DFT results

Task: estimate the PBE result for the (100) MnP-type IrSi surface (8.4 Å film).
Answer: mean nearest-neighbour (NN) spacing 2.389 Å, film thickness measured between the outermost atomic centers 7.292 Å and minimum atomic pair distance r_min 2.358 Å

Q: What does r²SCAN give for Ge4Te3Se (R3m)?
A: The cell volume per atom is 27 Å³ per atom.

Task: estimate the revPBE result for a neutral hydrogen interstitial in HfGeSi2O8 (Pmm2, orthorhombic) (24-atom cell, from the pure elements) (remark: doubtful: it includes the strain energy of another functional's geometry).
Answer: energy of formation 2.2 eV

Task: estimate the PBE result for a neutral nitrogen-site vacancy (site 2 of 2) in Ti5CN4 (R-3m, rhombohedral) (40-atom cell, from the pure elements).
Answer: energy of formation 2.5 eV

Q: What does PBE+D3(BJ) give for a neutral S vacancy in Hf3SSe5 (P3m1) (36-atom cell, from the pure elements)?
A: The energy of formation is 4.4 eV.

Task: estimate the SevenNet-l3i5 (machine-learned potential) result for the (001) rock salt RbCl surface (16.3 Å film).
Answer: surface formation energy 0.1 J/m2

Q: What does PET-OMat-S (machine-learned potential) give for a neutral silicon-site vacancy (site 3 of 4) in ordered Sn0.2Si0.8C (P3m1, trigonal) (30-atom cell, from the pure elements)?
A: The energy of formation is 7.1 eV.

Task: estimate the PBE+D3(BJ) result for BiSb3Se2Te4 (Cm, monoclinic).
Answer: cell volume per atom 30 Å³ per atom